Calculated properties

According to HSE06@PBE, SiS2 (P6222) has a calculated energy band gap of 3.1 eV.